Computed values

## 2H-MoS2, interstitial manganese
r²SCAN+rVV10 with HSE06 band edges results
remark: not converged with the cell's size; a lower state may be missing; less sure for a partly filled d or f shell; a charge may not be stable
E(0/2−) - E_VBM: 1.42 eV
E_CBM - E(0/2−): 0.05 eV

## rutile GeO2 (P42/mnm), interstitial tungsten
G0W0 from r²SCAN + r²SCAN relaxation energies results
remark: a lower state may be missing; the guest may have taken a host atom's site; spin-orbit coupling matters here, and is left out; less sure for a partly filled d or f shell; an unsure finite-size correction; the host's gap may be too narrow; not converged with the cell's size; not checked against measurements
E(6+/5+) - E_VBM: 1.45 eV

## monoclinic ZrO2 (P21/c), F on O's site next to interstitial H, in its lowest form at each charge
HSE06 results
remark: the pair may not be bound; not checked against measurements
E(2+/0) - E_VBM: 3.79 eV
pressure coefficient of the (+2/0) charge transition level with respect to the valence band edge: -1 meV/GPa
pressure coefficient of the (+2/0) transition level relative to the conduction band, as depth below the CBM: -3 meV/GPa

## H-adatom-decorated Ta_Mo in isolated 1L 2H-MoSe2
HSE06 results
remark: the same atoms are lower as another defect; such values missed their lab check
E(0/−) - E_VBM: 1.86 eV
E_CBM - E(0/−): 0.12 eV
ε(0/-1) − E_vac: -3.87 eV

## Ti-for-S substitution in a freestanding 1T-phase SnS2 monolayer
rev-vdW-DF2 results
remark: the same atoms are lower as another defect; an unsure charge correction; its spin or shape changed in this method; such values missed their lab check
E(2+/+) - E_VBM: 0.33 eV
E_CBM - E(2+/+): 1.15 eV
ε(+2/+1) − E_vac: -6.61 eV

## rhombohedral FOY (R-3m), interstitial zinc
r²SCAN with HSE06 band edges results
remark: a lower state may be missing; the host's gap may be too narrow
E(2+/0) - E_VBM: 4.51 eV
E_CBM - E(2+/0): 2.13 eV

## zinc-blende InAs (F-43m), H on As's site
r²SCAN+rVV10 with HSE06 band edges results
remark: spin-orbit coupling matters here, and is left out; a charge may not be stable; a lower state may be missing; this method missed its lab check
E(2+/0) - E_VBM: 0.33 eV
E_CBM - E(2+/0): 0.10 eV

## 4H-CSi, potassium dopant on a carbon site, at the 2b Wyckoff position with 4 Si nearest neighbours, average distance 1.88 Å
r²SCAN with HSE06 band edges results
remark: a lower state may be missing; the host's gap may be too narrow
E(2+/+) - E_VBM: 1.45 eV
E_CBM - E(2+/+): 1.69 eV

## zinc blende InP, interstitial hydrogen neighboring interstitial hydrogen, charge-state-specific ground-state geometry
HSE06 results
remark: the pair may not be bound
E(2+/0) - E_VBM: 0.19 eV
pressure coefficient of the (+2/0) charge transition level with respect to the valence band edge: -75 meV/GPa
pressure coefficient of the (+2/0) transition level relative to the conduction band, as depth below the CBM: 163 meV/GPa

## 2H-AlN, carbon dopant on a nitrogen site neighboring an oxygen dopant on a nitrogen site, charge-state-specific ground-state geometry
HSE06 results
remark: its two charges lie on unlike sites or axes; not checked against measurements
E(+/0) - E_VBM: 1.15 eV
pressure coefficient of the (+1/0) charge transition level with respect to the valence band edge: 1 meV/GPa
pressure coefficient of the (+1/0) transition level relative to the conduction band, as depth below the CBM: 43 meV/GPa

## β-N4Si3, cadmium dopant on a silicon site, net spin moment: 1 μB for charge +1, 2 μB for charge 0
HSE06 results
remark: the spin is unsure
E(+/0) - E_VBM: 0.19 eV
E_CBM - E(+/0): 5.58 eV

## α-quartz SiO2 (P3221), S on O's site next to a vacancy of O, net spin 1 μB at charge +1 and 0 μB at charge 0, in a metastable form at charge +1
HSE06 results
remark: one charge is never the lowest (negative U)
E(+/0) - E_VBM: 1.65 eV
E_CBM - E(+/0): 6.18 eV